{"formula": "N diffusion along the coincidence interface of Cu(111) with Ru(0001)", "case": "matched at 13:12 surface cells, rotated by 16.1°, Ru strained by -2.7% and -2.7%", "xc": "DFT-PBEsol", "remark": "the same calculation in r2SCAN missed its lab check; an idealized interface; metastable, as the host can rebuild around the defect", "segregation energy from its most stable site in bulk Cu (negative if bound) [eV]": -1.76}
{"formula": "β-Si₃N₄(0001) surface terminated with 6.0 NH₂ and 6.0 NH per nm²", "case": "gain peak (mostly the bend of NH bonded to two Si) in the infrared difference spectrum (after less before, reacting groups only, field normal to the surface, 20 cm-1 line width) of the step N-H* + HfBr4 → N-HfBr3* + HBr, 1.5 nm² cell", "xc": "r2SCAN+rVV10", "remark": "not checked against measurements; the product may have lower forms", "infrared intensity gained (per cell, as that of one line of the same height) [km/mol]": 12}
{"formula": "2×1-reconstructed Ge(001), otherwise H-terminated", "case": "reaction F* + H* → HF(g) (recombinative desorption) at the two atoms of one dimer (Ge-F and Sn-H), 2.56 nm² cell", "xc": "HSE06-D3(BJ)//r2SCAN+rVV10 with a ωB97M-V cluster correction", "remark": "not checked against measurements", "reaction energy (to the separated products) [eV]": 1.43, "reaction energy (to the adsorbed products, before desorption) [eV]": 1.16, "desorption energy of the gaseous product [eV]": 0.27}
{"formula": "diamond cubic silicon", "sg": "Fd3̄m, no. 227", "case": "substitutional Sb complexed with substitutional Se, in its lowest form at each charge", "xc": "DFT-HSE06", "lowest principal value of the elastic dipole (positive if it expands the crystal) (charge 0) [eV]": 6.4, "middle principal value of the elastic dipole (positive if it expands the crystal) (charge 0) [eV]": 6.4, "highest principal value of the elastic dipole (positive if it expands the crystal) (charge 0) [eV]": 13.9}